Calculated properties

formula & space group & theory & remark & transverse sound velocity v_t of the polycrystalline aggregate [km s⁻¹] & θ_D^el [K] \\
\hline
Na2Tl3Br5 & C2/m & GGA-PBEsol & - & 1.219 & 128.5 \\
Ce₂Co₂Si₃Ge₃ & #5 & SevenNet-l3i5 (machine-learned potential) & - & 2.422 & 315.2 \\
AgAu3Al & Cm & EAM (force field) & doubtful: it relaxed to a cell whose proportions differ from the given one's by over 8% & 1.420 & 186.7 \\
TlInPbBr₂I₂ & #8 & PET-MAD-S 1.6 (machine-learned potential) & - & 0.993 & 97.63 \\